Task: estimate the DFT (PBE) result for CsKBr2 in P4/mmm.
Answer: energy of mixing from KBr and CsBr in the Fm-3m structure 33.00 meV/atom